Simulation summary

| compound | space group | system | functional | volume [Å³ per atom] |
|---|---|---|---|---|
| CaIrNiSi2 | I-4m2 | - | DFT (LDA) | 15.4 |
| Ta5NbC4 | P4/m | at 3 GPa | BEEF-vdW | 12.1 |
| Y4Al3GaO12 | P-1, No. 2 | - | DFT-PBEsol | 10.3 |
| Ti4Mn | I4/m, No. 87 | - | hybrid DFT (HSE06) | 15.6 |
| BaZnGa2Al | I-4m2, No. 119 | uniaxial strain ∥ [001]: -2% | r2SCAN+SOC | 21.9 |
| CaAu2Ga3 | P6/mmm, No. 191 | - | PET-MAD-S 1.6 (machine-learned potential) | 19.5 |
| Pb6STe5 | P-3m1, No. 164 | - | DFT (r2SCAN) | 33.4 |
| In4Al2PBi5 | P3m1, No. 156 | - | DFT (LDA) | 32.6 |